First-principles data

compound	symmetry	method	remark	result
Ba3 In2 O9 Pu1	P$\bar{3}$m1	r²SCAN+U	-	mean net atomic charge of Ba from Bader analysis 1.60 e; mean net atomic charge of In from Bader analysis 1.97 e; mean net atomic charge of Pu from Bader analysis 2.63 e; mean net atomic charge of O from Bader analysis -1.26 e
Cu1 Nd3 Se7 Sn1	P6$_{3}$	r²SCAN+rVV10 shifted to the HSE06 gap	4f levels left out	computed absorption onset relative to the band gap 0.27 eV; threshold energy for direct absorption of 10 per micrometer 2.69 eV; α$_{dir}$(589 nm) 0.00 per μm; photovoltaic efficiency limit of a 0.5 μm film from direct optical transitions 12.8 %
C3H7NNiO7	P212121	r²SCAN+U+rVV10	-	C 2p PDOS per atom integrated over occupied states 2.0; band center ε_2p − E$_{VBM}$ of occupied C states -6.28 eV; O 2p PDOS per atom integrated over occupied states 4.7; band center ε_2p − E$_{VBM}$ of occupied O states -3.65 eV
Ce1 Pu3 S8 Tl4	R$\bar{3}$m	r²SCAN+rVV10 shifted to the HSE06 gap	-	computed absorption onset relative to the band gap 0.13 eV; threshold energy for direct absorption of 10 per micrometer 3.15 eV; α$_{dir}$(589 nm) 0.00 per μm; photovoltaic efficiency limit of a 0.5 μm film from direct optical transitions 10.5 %
Ag1 Au6 Ga1 Sr2	C2/m	r2SCAN	-	shortest Au–Ga distance 2.57 Å; shortest Ag–Au distance 2.75 Å; shortest Sr–Au distance 3.25 Å
Al1 Ru1 Sc4	F$\bar{4}$3m	r2SCAN	-	V$_{zz}$ at the Ru nucleus 5.81 ×10²¹ V/m²; asymmetry parameter of the electric field gradient at Ru 0.00; magnitude of C$_{Q}$(Ru) 64.6 MHz; highest-frequency Ru NQR line 19.4 MHz; V$_{zz}$ at the Al nucleus 1.08 ×10²¹ V/m²; asymmetry parameter of the electric field gradient at Al 0.00
Fe1 Pd1 Ti6	C2/m	r2SCAN	-	elastic modulus c$_{11}$ 216 GPa; elastic modulus c$_{12}$ 94.2 GPa; elastic modulus c$_{13}$ 106 GPa; elastic modulus c$_{22}$ 210 GPa; elastic modulus c$_{23}$ 95.5 GPa; elastic modulus c$_{33}$ 182 GPa
O6 Ru1 Sb1 Sr1	P312	r2SCAN	-	shortest Ru–O distance 1.96 Å; shortest Sb–O distance 1.99 Å; shortest Sr–O distance 2.54 Å
In1 Pb1 Rb1 Te3	Cmcm	r²SCAN+rVV10	-	E above hull 36 meV per atom; cohesive energy of the solid 3.07 eV/atom; crystal density 5.83 g/cm3; ΔH$_{f}$ (incl. SOC) -0.688 eV/atom
Ge1 Pd2 Pt8	C2/m	r2SCAN	-	average volume per atom 15.2 A^3/atom
B1 H1 O9 P2 Rb1 V1	P2$_{1}$/c	r²SCAN+U shifted to the HSE06 gap	-	threshold energy for direct absorption of 1 per micrometer 3.36 eV; computed absorption onset relative to the band gap 0.08 eV; threshold energy for direct absorption of 10 per micrometer 5.53 eV; α$_{dir}$(589 nm) 0.00 per μm; photovoltaic efficiency limit of a 0.5 μm film from direct optical transitions 1.6 %
Ni3 Rh1 Zn4	Pmmm	r2SCAN	-	volume-specific absorption cross-section σ$_{abs}$/V of a small sphere in H₂O (400–700 nm) 23 μm²/μm³; volume-specific absorption cross-section σ$_{abs}$/V of a small sphere in H₂O (700–1350 nm) 5.2 μm²/μm³